Simulation summary

Th2Zn (I4/mcm)
functional: PET-OMat-S (machine-learned potential)
formation energy: -0.13 eV per atom

Eu2Sc2Ni7Ge2 (Pbam)
functional: PBE+U
lattice constant a: 6.836 Å
b lattice parameter: 16.23 Å
cell parameter along the c axis: 3.826 Å

magnesium oxide (F-43m)
functional: LDA
G_VRH: 47.49 GPa
aggregate Young's modulus Y (VRH): 127.2 GPa
second-order elastic constant C11: 158.2 GPa
second-order elastic constant C12: 118.7 GPa
second-order elastic constant C44: 84.20 GPa
expt.: MgO (Fm-3m): Young's modulus = 300 GPa (298 K); MgO (periclase, Fm-3m): shear modulus = 129.4 GPa

Ga6AlP7 (R3m), +3% strain along [11-20], no Poisson relaxation
functional: GGA-PBE
reciprocal of the direction-averaged inverse hole effective mass: 0.207 m₀
E_strained − E_unstrained: 8.204 meV atom⁻¹
σ_uniaxial (tensile > 0): 4.249 GPa